Relaxed structures from a DFT study of Co on Y's site in Y2O3 (Ia-3)

They can include metastable forms and reference structures, such as a clean host or a free molecule. Learned potentials proposed many of the starting structures, and made any amorphous part.

A periodic cell (CoO96Y63, charge +3, net moment 5 μB), relaxed in HSE06:
160
Lattice="0 -10.6089 -10.6089 -10.6089 10.6089 0 10.6089 0 -10.6089" pbc="T T T"
Y -0.051 -0.004 -21.151
O 6.792 -6.689 -20.171
O 9.588 -9.128 -19.837
O 1.385 -1.04 -19.738
Y 7.609 -5.305 -18.565
Y -2.318 0.006 -18.54
Y 5.312 -2.655 -18.217
Y 0.003 2.653 -18.199
O 9.226 -6.347 -17.395
O 3.929 -4.26 -17.402
O 1.373 1.041 -17.397
O 6.348 -6.792 -17.286
O 1.045 -3.822 -17.287
O -1.068 -1.496 -17.294
O 6.793 -3.921 -16.96
O 3.817 -1.383 -16.969
O -1.509 1.378 -16.95
Y 7.944 -7.614 -15.912
Y 0.012 -5.302 -15.917
Y 5.311 -5.294 -15.915
Y 2.655 -2.998 -15.908
Y -2.65 -2.323 -15.906
Y -0.005 -0.004 -15.899
Y 5.302 0.003 -15.911
Y 2.65 2.305 -15.903
O 3.83 -6.716 -14.867
O -1.49 -3.95 -14.873
O 9.111 -3.921 -14.87
O 1.481 -1.387 -14.869
O -3.908 1.376 -14.859
O 4.256 -3.829 -14.527
O -4.284 -1.495 -14.534
O 6.364 -1.488 -14.531
O 1.039 1.488 -14.533
O -1.051 3.825 -14.537
O 6.679 -6.357 -14.398
O 1.378 -4.279 -14.412
O -1.403 -1.056 -14.417
O 3.926 1.047 -14.426
O 3.706 -9.616 -14.303
Y 5.31 -7.919 -13.584
Y 0 -2.654 -13.604
Y -2.311 -5.296 -13.256
Y 2.997 -5.302 -13.26
Y -3.021 0.001 -13.261
Y 2.303 0 -13.261
Y 7.612 0 -13.259
Y -2.313 5.297 -13.263
Y -0.058 -7.923 -12.856
Y -5.291 -2.693 -12.939
Y 5.303 -2.648 -12.915
Y -0.001 2.653 -12.92
O -6.888 -0.975 -12.214
O 1.661 -9.538 -12.089
O 1.391 -6.436 -12.071
O -3.925 -4.254 -12.126
O 6.7 -4.249 -12.09
O 3.925 -1.046 -12.095
O -1.402 1.054 -12.107
O 1.378 4.279 -12.113
O 4.275 -6.775 -11.979
O -1.049 -3.825 -11.985
O 1.039 -1.49 -11.991
O -4.283 1.495 -11.987
O 6.363 1.487 -11.99
O 4.257 3.831 -11.996
O -1.018 6.839 -12
O -1.499 -6.687 -11.65
O 3.811 -3.928 -11.656
O -3.905 -1.377 -11.662
O 6.802 -1.374 -11.653
O 1.481 1.386 -11.655
O -1.491 3.946 -11.651
Y 2.72 -7.577 -10.593
Y -0.004 -5.3 -10.594
Y 5.322 -5.28 -10.609
Y -2.662 -2.996 -10.609
Y 2.649 -2.305 -10.618
Y -5.294 0.049 -10.582
Y -0.005 0.004 -10.625
Y 5.3 -0.003 -10.61
Y -2.649 2.324 -10.617
Y 7.933 2.301 -10.593
Y 2.654 2.998 -10.616
Y 0.006 5.301 -10.61
Y 5.312 5.293 -10.606
Y -2.658 7.62 -10.608
Y -7.915 -2.362 -10.515
O 1.484 -3.935 -9.563
O -1.507 -1.379 -9.573
O -6.834 1.378 -9.584
O 3.816 1.384 -9.553
O -3.819 3.93 -9.556
O 1.504 6.693 -9.551
O -1.469 9.251 -9.574
O -6.334 -1.483 -9.259
O 1.061 -6.83 -9.241
O -4.26 -3.817 -9.236
O 4.256 -1.492 -9.219
O -1.065 1.495 -9.231
O 1.045 3.822 -9.239
O -4.252 6.805 -9.223
O -1.382 -4.261 -9.125
O 1.373 -1.041 -9.126
O -3.951 1.043 -9.132
O 6.69 1.045 -9.112
O -6.696 4.256 -9.137
O 3.929 4.261 -9.123
O -1.372 6.364 -9.123
Y 0.005 -2.652 -8.32
Y -5.302 2.665 -8.292
Y 5.31 2.655 -8.303
Y -0.005 7.951 -8.281
Y 2.294 -5.306 -7.957
Y -2.318 -0.007 -7.985
Y 2.991 -0.008 -7.979
Y -2.984 5.305 -7.957
Y 2.32 5.306 -7.961
Y -7.616 0.009 -7.932
Y -0.003 2.658 -7.636
Y -5.302 7.944 -7.62
O -3.918 -1.045 -6.801
O 1.383 1.033 -6.784
O -1.37 4.243 -6.789
O -6.696 6.351 -6.774
O -3.955 9.568 -6.779
O 1.061 -3.78 -6.671
O -1.021 -1.478 -6.683
O -6.352 1.492 -6.691
O 4.271 1.484 -6.653
O -4.25 3.803 -6.688
O 1.509 3.921 -6.375
O -3.819 6.68 -6.356
O 3.767 -1.379 -6.322
O -1.478 1.358 -6.349
O -9.125 3.936 -6.347
Y -0.065 0.015 -5.371
Y 2.687 2.368 -5.398
Y -0.007 -5.307 -5.316
Y -2.675 -2.302 -5.318
Y -2.657 2.986 -5.308
Y -5.284 5.279 -5.303
Y -7.887 7.568 -5.322
Y -5.303 10.562 -5.324
O -3.805 1.374 -4.259
O -6.796 3.929 -4.256
O 0.8 1.831 -4.137
O -1.007 3.761 -3.915
O -6.331 6.774 -3.933
O -1.349 -1.036 -3.849
O 1.65 -1.032 -3.784
O -3.903 4.247 -3.823
O -9.219 6.446 -3.837
Y -0.063 -2.687 -3.039
Y -5.305 2.647 -2.998
Y -7.611 5.304 -2.652
Co 2.603 0.008 -2.63
O -1.348 1.035 -1.452
O -9.728 8.862 -1.219
O -6.774 6.721 -1.048

A periodic cell (CoO96Y63, charge +2, net moment 6 μB), relaxed in HSE06:
160
Lattice="0 -10.6089 -10.6089 -10.6089 10.6089 0 10.6089 0 -10.6089" pbc="T T T"
Y 10.575 -10.592 -21.17
Y 5.313 -5.314 -21.215
O 6.793 -6.689 -20.174
O 9.587 -9.124 -19.844
O 1.389 -1.034 -19.736
Y 7.611 -5.306 -18.569
Y -2.319 0.009 -18.554
Y 5.319 -2.655 -18.212
Y 0.005 2.653 -18.208
O 9.229 -6.351 -17.401
O 3.929 -4.259 -17.402
O 1.376 1.041 -17.4
O 6.351 -6.794 -17.288
O 1.045 -3.809 -17.291
O -1.068 -1.489 -17.301
O 6.796 -3.921 -16.958
O 3.822 -1.383 -16.965
O -1.506 1.38 -16.959
Y 7.946 -7.614 -15.915
Y 5.303 -5.304 -15.918
Y 2.653 -2.999 -15.91
Y -2.656 -2.311 -15.91
Y -0.007 -0.002 -15.905
Y 2.65 2.304 -15.907
O 3.823 -6.72 -14.856
O -1.493 -3.919 -14.876
O 9.115 -3.928 -14.875
O 1.481 -1.382 -14.873
O -3.892 1.378 -14.863
O 4.258 -3.829 -14.531
O -4.282 -1.494 -14.534
O 6.368 -1.486 -14.533
O 1.038 1.49 -14.535
O -1.051 3.82 -14.538
O 6.68 -6.357 -14.405
O 1.376 -4.272 -14.413
O -1.401 -1.041 -14.421
O 3.925 1.046 -14.427
O 3.777 -9.653 -14.274
Y 5.307 -7.927 -13.589
Y -0.005 -2.651 -13.609
Y -2.308 -5.303 -13.265
Y 2.995 -5.31 -13.265
Y -3.021 0.003 -13.262
Y 2.302 0 -13.262
Y 7.618 -0.001 -13.261
Y -2.314 5.296 -13.266
Y -0.004 -7.975 -13.002
Y -5.304 -2.679 -12.936
Y 5.303 -2.648 -12.919
Y -0.002 2.653 -12.917
O -6.893 -0.965 -12.207
O 1.396 -6.463 -12.106
O -3.936 -4.245 -12.118
O 6.698 -4.249 -12.094
O 3.925 -1.045 -12.099
O -1.4 1.053 -12.105
O 1.376 4.278 -12.11
O 1.699 -9.566 -11.986
O 4.277 -6.782 -11.978
O -1.047 -3.823 -11.991
O 1.04 -1.485 -11.994
O -4.277 1.498 -11.986
O 6.368 1.49 -11.994
O 4.254 3.829 -11.994
O -1.024 6.831 -12.003
O -1.49 -6.694 -11.671
O 3.811 -3.929 -11.661
O -3.902 -1.374 -11.662
O 6.8 -1.373 -11.654
O 1.483 1.388 -11.656
O -1.491 3.944 -11.652
Y 2.708 -7.602 -10.613
Y -0.008 -5.328 -10.623
Y 5.315 -5.283 -10.611
Y -2.659 -2.999 -10.612
Y 2.647 -2.306 -10.617
Y -5.299 0.05 -10.588
Y -0.003 0.002 -10.619
Y 5.303 0.002 -10.61
Y -2.648 2.319 -10.611
Y 7.955 2.315 -10.618
Y 2.653 3.002 -10.611
Y 0.005 5.305 -10.608
Y -2.657 7.623 -10.612
Y -7.916 -2.349 -10.524
O 1.485 -3.941 -9.572
O -1.504 -1.38 -9.573
O -6.822 1.38 -9.571
O 3.815 1.386 -9.556
O -3.819 3.932 -9.559
O 1.502 6.696 -9.554
O -1.467 9.256 -9.585
O 1.063 -6.837 -9.252
O -6.33 -1.483 -9.255
O -4.259 -3.816 -9.233
O 4.256 -1.488 -9.223
O -1.06 1.496 -9.231
O 1.042 3.827 -9.24
O -4.258 6.81 -9.227
O -1.38 -4.27 -9.134
O 1.375 -1.048 -9.133
O -3.945 1.043 -9.13
O 6.69 1.049 -9.118
O -6.699 4.252 -9.143
O 3.928 4.262 -9.12
O -1.376 6.37 -9.127
Y 0.001 -2.65 -8.314
Y 5.303 2.649 -8.293
Y -5.302 2.665 -8.296
Y -0.003 7.959 -8.289
Y 2.293 -5.305 -7.968
Y -2.297 -0.004 -7.963
Y 2.986 0.003 -7.97
Y -2.993 5.313 -7.959
Y 2.314 5.303 -7.951
Y -7.61 0.007 -7.933
Y -0.007 2.664 -7.627
Y -5.311 7.953 -7.619
O -3.914 -1.042 -6.799
O 1.369 1.037 -6.82
O -1.382 4.261 -6.8
O -6.703 6.357 -6.777
O -3.958 9.576 -6.785
O 1.059 -3.788 -6.672
O -1.014 -1.47 -6.678
O -6.349 1.493 -6.688
O -4.262 3.817 -6.692
O 4.255 1.479 -6.643
O -9.124 3.93 -6.357
O 1.493 3.934 -6.37
O -3.826 6.688 -6.356
O 3.764 -1.379 -6.324
O -1.488 1.381 -6.342
Y -0.003 -5.311 -5.32
Y -2.649 -2.292 -5.323
Y -5.299 0.004 -5.3
Y -0.025 0.102 -5.292
Y 2.6 2.334 -5.325
Y -2.66 3.008 -5.305
Y -5.296 5.286 -5.305
Y -0.006 5.31 -5.307
Y -7.901 7.58 -5.308
Y -5.316 10.576 -5.321
O -3.805 1.379 -4.257
O -6.807 3.929 -4.256
O 0.938 1.657 -4.086
O -1.071 3.833 -3.922
O -6.34 6.777 -3.931
O 1.712 -1.151 -3.754
O -1.343 -1.045 -3.833
O -3.933 4.258 -3.819
O -9.223 6.414 -3.84
Y -0.053 -2.693 -3.041
Y -5.306 2.65 -2.998
Y -7.612 5.303 -2.65
Co 2.574 0.032 -2.648
O -1.332 1.037 -1.481
O -9.743 8.853 -1.212
O -6.781 6.72 -1.046

A periodic cell (CoO96Y63, charge +1, net moment 5 μB), relaxed in HSE06:
160
Lattice="0 -10.6089 -10.6089 -10.6089 10.6089 0 10.6089 0 -10.6089" pbc="T T T"
O 6.796 -6.703 -20.18
O 9.557 -9.195 -19.843
O 1.34 -1.043 -19.74
Y 7.606 -5.309 -18.569
Y -2.324 -0.004 -18.545
Y 5.303 -2.652 -18.218
Y -0.003 2.648 -18.22
O 9.227 -6.35 -17.4
O 3.931 -4.261 -17.407
O 1.376 1.05 -17.405
O 6.343 -6.796 -17.302
O 1.063 -3.813 -17.287
O -1.057 -1.485 -17.331
O 3.813 -1.375 -16.96
O -1.505 1.369 -16.974
O 6.803 -3.927 -16.948
Y 7.955 -7.611 -15.915
Y 5.302 -5.31 -15.916
Y 2.651 -2.993 -15.915
Y -2.65 -2.308 -15.92
Y -5.306 0.003 -15.9
Y 0.004 0.003 -15.914
Y 2.651 2.31 -15.915
Y -0.012 5.303 -15.894
O 3.812 -6.688 -14.866
O -1.502 -3.927 -14.882
O 1.488 -1.375 -14.87
O -3.818 1.371 -14.869
O 9.112 -3.911 -14.784
O 6.691 -6.38 -14.451
O 4.238 -3.813 -14.543
O -4.255 -1.499 -14.539
O 6.358 -1.485 -14.499
O 1.041 1.494 -14.532
O -1.058 3.821 -14.53
O 3.919 -9.568 -14.423
O 1.371 -4.261 -14.423
O -1.382 -1.047 -14.439
O 3.925 1.05 -14.426
Y 5.306 -7.959 -13.613
Y -0.002 -2.652 -13.612
Y -2.305 -5.309 -13.261
Y 2.987 -5.31 -13.265
Y -2.996 0.002 -13.261
Y 2.308 0.007 -13.26
Y 7.625 -0.005 -13.285
Y -2.389 5.313 -13.243
Y -0.002 -7.958 -12.918
Y -5.3 -2.655 -12.916
Y 5.284 -2.707 -12.939
Y -0.004 2.678 -12.915
O 6.493 -4.398 -12.298
O 1.379 -6.365 -12.1
O -3.922 -4.264 -12.098
O -6.685 -1.043 -12.101
O 3.961 -1.044 -12.09
O -1.385 1.069 -12.099
O 1.369 4.289 -12.086
O 4.267 -6.791 -11.984
O -1.044 -3.82 -11.994
O 1.047 -1.482 -11.996
O 6.353 1.414 -11.987
O -4.258 1.498 -11.989
O 4.263 3.805 -11.993
O -1.495 -6.703 -11.65
O -3.816 -1.377 -11.655
O 1.489 1.39 -11.657
O -1.496 3.976 -11.652
O -1.416 7.048 -11.736
O 1.479 -9.253 -11.644
O 3.781 -3.927 -11.643
O 6.936 -1.543 -11.562
Y 5.331 -5.303 -10.688
Y 2.656 -7.603 -10.602
Y -0.007 -5.308 -10.61
Y -2.654 -3.002 -10.611
Y -7.943 -2.308 -10.606
Y 2.635 -2.308 -10.614
Y -5.303 0.009 -10.609
Y -0.005 0.009 -10.612
Y 5.285 -0.01 -10.576
Y -2.654 2.321 -10.611
Y 7.955 2.281 -10.611
Y 2.645 3.006 -10.619
Co -2.654 7.863 -10.61
Y -0.03 5.306 -10.533
O -1.635 9.066 -9.659
O 1.477 -3.925 -9.562
O -1.492 -1.377 -9.566
O -6.797 1.389 -9.565
O 3.822 1.355 -9.578
O -3.812 3.976 -9.569
O 1.521 6.682 -9.579
O -3.892 7.048 -9.485
O 1.038 -6.804 -9.228
O -4.264 -3.82 -9.227
O -6.355 -1.482 -9.225
O 4.264 -1.52 -9.231
O -1.05 1.498 -9.233
O 1.034 3.818 -9.237
O -1.386 -4.263 -9.123
O 1.378 -1.042 -9.12
O 6.682 1.027 -9.116
O -3.923 1.069 -9.122
O 3.922 4.244 -9.121
O -6.677 4.289 -9.135
O -1.192 6.211 -8.923
Y -0.008 -2.655 -8.306
Y -5.303 2.678 -8.307
Y 5.303 2.651 -8.303
Y 0.017 7.902 -8.282
Y 2.3 -5.3 -7.961
Y -7.616 0.007 -7.961
Y -2.311 0.002 -7.96
Y 2.991 -0.004 -7.953
Y -2.919 5.313 -7.978
Y 2.314 5.299 -7.956
Y -0.005 2.65 -7.608
Y -5.289 8.001 -7.616
O -3.925 -1.047 -6.782
O 1.382 1.041 -6.799
O -1.39 4.229 -6.77
O -6.664 6.367 -6.831
O -3.934 9.577 -6.786
O 1.043 -3.816 -6.674
O -1.052 -1.499 -6.682
O -6.349 1.494 -6.689
O 4.254 1.482 -6.687
O -4.249 3.821 -6.691
O 3.834 -1.397 -6.363
O -1.49 1.371 -6.352
O 1.489 3.921 -6.355
O -3.811 6.698 -6.438
O -9.131 3.928 -6.343
Y -2.658 -2.308 -5.301
Y -5.311 0.003 -5.307
Y -0.002 0.003 -5.321
Y 2.651 2.306 -5.306
Y -2.654 2.998 -5.306
Y -5.296 5.303 -5.327
Y -0.001 5.299 -5.305
Y -7.958 7.601 -5.306
O -6.785 3.928 -4.269
O 1.468 -1.397 -4.249
O -3.803 1.369 -4.247
O 1.048 1.482 -3.925
O -1.041 3.813 -3.919
O -6.351 6.793 -3.938
O -1.373 -1.032 -3.826
O -3.926 4.259 -3.821
O -9.253 6.368 -3.781
Y -0.019 -2.608 -2.996
Y -5.305 2.648 -3.001
Y 2.31 -0.004 -2.659
Y -7.608 5.309 -2.651
O -1.381 1.027 -1.496
O -9.572 9.089 -1.381
O -6.784 6.684 -1.05
Y 0.016 -0.01 -0.036
Y -5.301 5.301 -0.002

A periodic cell (CoO96Y63, net moment 4 μB), relaxed in HSE06:
160
Lattice="0 -10.6089 -10.6089 -10.6089 10.6089 0 10.6089 0 -10.6089" pbc="T T T"
O 6.829 -6.702 -20.182
O 9.761 -9.32 -19.938
O 1.233 -0.862 -19.891
Y 7.613 -5.304 -18.574
Y -2.263 -0.059 -18.595
Y 5.281 -2.643 -18.232
Y 0.035 2.615 -18.244
O 9.242 -6.363 -17.428
O 3.919 -4.249 -17.411
O 1.384 1.037 -17.378
O 6.355 -6.788 -17.302
O 1.037 -3.799 -17.312
O -1.031 -1.503 -17.282
O 6.786 -3.916 -16.971
O 3.793 -1.365 -16.977
O -1.478 1.382 -17.01
Y 7.964 -7.615 -15.935
Y 5.304 -5.299 -15.923
Y 2.64 -2.993 -15.924
Y -2.656 -2.312 -15.906
Y -0.008 -0.001 -15.905
Y 2.657 2.301 -15.899
O 3.816 -6.678 -14.876
O -1.494 -3.936 -14.86
O 9.121 -3.91 -14.866
O 1.483 -1.377 -14.864
O -3.806 1.377 -14.874
O 4.257 -3.806 -14.543
O -4.27 -1.493 -14.526
O 6.363 -1.486 -14.528
O 1.045 1.487 -14.524
O -1.043 3.811 -14.542
O 3.918 -9.553 -14.428
O 6.69 -6.35 -14.442
O 1.38 -4.255 -14.431
O -1.388 -1.048 -14.417
O 3.936 1.042 -14.415
Y 5.302 -7.951 -13.618
Y -0.002 -2.659 -13.608
Y -2.294 -5.331 -13.253
Y 3.001 -5.3 -13.265
Y -3.013 -0.005 -13.259
Y 2.305 -0.002 -13.256
Y -2.306 5.302 -13.269
Y 7.649 -0.038 -13.237
Y 0.036 -7.993 -12.858
Y -5.329 -2.655 -12.902
Y 5.303 -2.655 -12.917
Y -0.002 2.65 -12.91
O 1.379 -6.33 -12.098
O -3.93 -4.264 -12.103
O 6.679 -4.271 -12.113
O -6.737 -1.044 -12.105
O 3.932 -1.034 -12.09
O -1.386 1.04 -12.1
O 1.383 4.251 -12.095
O 4.264 -6.788 -11.995
O -1.049 -3.83 -11.988
O 1.047 -1.495 -11.987
O -4.275 1.483 -11.992
O 6.44 1.484 -11.983
O 4.269 3.806 -11.984
O -1.039 6.783 -11.994
O 1.54 -9.175 -11.671
O 3.814 -3.918 -11.656
O 6.786 -1.394 -11.665
O -1.492 3.92 -11.657
O -1.471 -6.743 -11.642
O -3.844 -1.382 -11.643
O 1.49 1.379 -11.647
Y 2.649 -7.607 -10.609
Y 0.005 -5.302 -10.605
Y 5.305 -5.305 -10.61
Y -2.658 -3.001 -10.614
Y 2.66 -2.3 -10.606
Y -8.039 -2.226 -10.637
Y -5.327 0.007 -10.613
Y 0.001 0 -10.61
Y 5.328 -0.007 -10.606
Y 8.04 2.225 -10.582
Y -2.658 2.299 -10.613
Y 2.659 3 -10.605
Y -0.004 5.302 -10.614
Y -2.648 7.607 -10.61
O 1.493 -3.921 -9.562
O -1.489 -1.38 -9.572
O -6.785 1.394 -9.554
O 3.845 1.381 -9.576
O -3.813 3.918 -9.563
O 1.472 6.742 -9.577
O -1.537 9.176 -9.549
O 1.04 -6.784 -9.225
O -4.268 -3.807 -9.235
O -6.439 -1.484 -9.236
O 4.276 -1.484 -9.227
O -1.046 1.494 -9.232
O 1.05 3.83 -9.231
O -4.262 6.788 -9.224
O -1.382 -4.251 -9.124
O 1.387 -1.04 -9.119
O -3.93 1.033 -9.129
O 6.738 1.043 -9.114
O -6.678 4.27 -9.106
O 3.931 4.263 -9.116
O -1.378 6.33 -9.121
Y -0.035 7.992 -8.361
Y 0.003 -2.65 -8.309
Y -5.302 2.655 -8.302
Y 5.33 2.654 -8.317
Y -7.648 0.037 -7.982
Y -2.304 0.001 -7.963
Y 3.014 0.004 -7.96
Y -3 5.299 -7.954
Y 2.295 5.33 -7.966
Y 2.307 -5.302 -7.95
Y 0.004 2.658 -7.611
Y -5.301 7.95 -7.601
O -3.935 -1.042 -6.805
O 1.389 1.048 -6.802
O -1.379 4.254 -6.788
O -6.689 6.35 -6.777
O -3.916 9.553 -6.792
O 1.044 -3.812 -6.677
O -1.044 -1.488 -6.695
O -6.362 1.485 -6.691
O 4.271 1.492 -6.693
O -4.256 3.806 -6.676
O -1.482 1.377 -6.355
O -9.12 3.909 -6.353
O 1.495 3.935 -6.36
O 3.807 -1.378 -6.345
O -3.815 6.677 -6.343
Y 0.001 -5.305 -5.305
Y -2.656 -2.302 -5.32
Y -5.304 0 -5.305
Y 0.009 0.001 -5.315
Y 5.305 0 -5.305
Y 2.657 2.311 -5.313
Y -2.639 2.992 -5.295
Y -5.303 5.298 -5.297
Y 0.001 5.304 -5.305
Y -7.963 7.614 -5.284
O 1.479 -1.382 -4.209
O -3.792 1.364 -4.242
O -6.785 3.915 -4.248
O 1.032 1.503 -3.937
O -1.036 3.799 -3.907
O -6.354 6.788 -3.917
O -1.383 -1.038 -3.841
O -3.918 4.249 -3.808
O -9.241 6.362 -3.791
Y -0.034 -2.616 -2.975
Y -5.279 2.642 -2.987
Y 2.264 0.058 -2.624
Y -7.612 5.303 -2.645
O -1.232 0.861 -1.328
O -9.76 9.319 -1.281
O -6.828 6.701 -1.037
Co 0 -0.001 0
Y -5.304 5.304 -0.001

A periodic cell (CoO96Y63, charge +1, net moment 3 μB), relaxed in HSE06:
160
Lattice="0 -10.6089 -10.6089 -10.6089 10.6089 0 10.6089 0 -10.6089" pbc="T T T"
O 6.783 -6.693 -20.168
O 9.561 -9.106 -19.787
O 1.396 -1.053 -19.745
Y 7.615 -5.326 -18.562
Y -2.246 0.053 -18.513
Y 5.311 -2.661 -18.223
Y 0.059 2.634 -18.185
O 9.229 -6.415 -17.394
O 3.905 -4.258 -17.402
O 1.395 1.012 -17.407
O 6.362 -6.818 -17.281
O 1.027 -3.832 -17.3
O -0.742 -1.225 -17.077
O 6.797 -3.934 -16.959
O 3.822 -1.386 -16.956
O -1.298 1.281 -16.756
Y 2.63 -2.988 -15.959
Y 2.638 2.248 -15.968
Y 5.303 -10.598 -15.91
Y 7.98 -7.621 -15.869
Y 5.305 -5.305 -15.914
Y -2.638 -2.25 -15.863
Co -0.005 -0.004 -15.908
Y 5.307 -0.012 -15.918
O 1.297 -1.284 -15.069
O 3.813 -6.676 -14.868
O -1.504 -3.916 -14.878
O 9.122 -3.92 -14.871
O -3.822 1.386 -14.872
O 0.74 1.222 -14.751
O 4.248 -3.791 -14.547
O -4.251 -1.495 -14.535
O 6.352 -1.484 -14.531
O -1.026 3.831 -14.528
O 3.926 -9.564 -14.425
O 6.704 -6.351 -14.425
O 1.38 -4.194 -14.433
O -1.388 -1.004 -14.43
O 3.832 1.038 -14.448
Y 5.298 -7.948 -13.605
Y -0.057 -2.635 -13.643
Y -2.316 -5.313 -13.256
Y 2.995 -5.284 -13.266
Y 2.246 -0.054 -13.315
Y -2.998 0.014 -13.262
Y 7.607 0.005 -13.257
Y -2.301 5.328 -13.256
Y -0.004 -7.957 -12.904
Y -5.307 -2.659 -12.912
Y 5.311 -2.651 -12.917
Y -0.068 2.645 -12.925
O 1.378 -6.343 -12.108
O -3.932 -4.265 -12.097
O 6.698 -4.248 -12.088
O -6.687 -1.046 -12.103
O 3.904 -1.036 -12.136
O -1.395 1.052 -12.083
O 1.358 4.24 -12.123
O 4.26 -6.777 -11.994
O -1.056 -3.813 -11.999
O 1.048 -1.504 -12.041
O -4.265 1.499 -11.986
O 6.34 1.494 -11.984
O 4.244 3.81 -11.998
O -1.042 6.804 -11.976
O 1.485 1.374 -11.785
O 3.826 -3.916 -11.659
O -3.813 -1.382 -11.658
O -1.481 3.911 -11.669
O 1.48 -9.227 -11.638
O -1.494 -6.688 -11.645
O 6.805 -1.373 -11.641
Y 2.66 -7.602 -10.61
Y 0 -5.305 -10.609
Y -2.659 -3.007 -10.609
Y -7.947 -2.303 -10.622
Y 2.658 -2.304 -10.622
Y -10.6 0.009 -10.595
Y -5.304 0 -10.61
Y -0.007 -0.009 -10.624
Y 5.305 0 -10.61
Y -2.661 2.302 -10.597
Y 7.951 2.303 -10.597
Y 2.644 2.985 -10.639
Y -5.297 5.311 -10.607
Y 0.001 5.304 -10.609
Y 5.297 5.297 -10.612
Y -2.644 7.623 -10.58
O 1.495 -3.921 -9.573
O -1.48 -1.382 -9.58
O -6.793 1.381 -9.563
O 3.804 1.373 -9.577
O -3.804 3.931 -9.56
O 1.483 6.697 -9.55
O -1.484 9.234 -9.434
O 1.057 -6.796 -9.219
O -4.259 -3.832 -9.225
O -6.342 -1.501 -9.234
O 4.269 -1.495 -9.235
O -1.03 1.478 -9.236
O 1.043 3.805 -9.243
O -4.243 6.799 -9.221
O -1.377 -4.266 -9.111
O 1.384 -1.037 -9.149
O -3.92 1.046 -9.117
O 6.705 1.035 -9.083
O 3.911 4.247 -9.131
O -6.676 4.264 -9.122
O -1.357 6.369 -9.096
Y 0.004 -2.652 -8.315
Y -5.3 2.658 -8.307
Y 5.299 2.65 -8.302
Y 0.069 7.964 -8.294
Y 2.317 -5.297 -7.963
Y -7.61 -0.013 -7.957
Y -2.299 -0.004 -7.96
Y 3.002 -0.005 -7.962
Y 2.302 5.281 -7.963
Y -2.989 5.311 -7.943
Y -0.002 2.644 -7.608
Y -5.274 7.962 -7.6
O -3.926 -1.045 -6.794
O 1.382 1.039 -6.795
O -1.377 4.255 -6.784
O -6.669 6.36 -6.803
O -3.832 9.57 -6.772
O 1.052 -3.815 -6.693
O -1.042 -1.492 -6.691
O -6.354 1.495 -6.684
O 4.258 1.483 -6.688
O -4.256 3.82 -6.684
O 3.845 -1.378 -6.353
O -1.495 1.378 -6.35
O -9.104 3.918 -6.34
O 1.487 3.92 -6.348
O -3.791 6.707 -6.334
Y 0.005 -5.293 -5.313
Y -2.65 -2.302 -5.307
Y 0 0 -5.305
Y 2.651 2.302 -5.302
Y -2.661 2.996 -5.301
Y -5.304 5.304 -5.305
Y -0.005 5.292 -5.297
Y -7.948 7.613 -5.309
O 1.495 -1.378 -4.26
O -3.845 1.378 -4.256
O -6.817 3.902 -4.276
O 1.043 1.492 -3.919
O -1.051 3.815 -3.917
O -6.351 6.789 -3.926
O -1.382 -1.039 -3.815
O -3.94 4.249 -3.808
O -9.231 6.353 -3.826
Y 0.002 -2.645 -3.002
Y -5.335 2.646 -3.01
Y -7.619 5.297 -2.667
Y 2.3 0.004 -2.65
O -1.384 1.036 -1.461
O -9.578 9.13 -1.374
O -6.804 6.677 -1.051
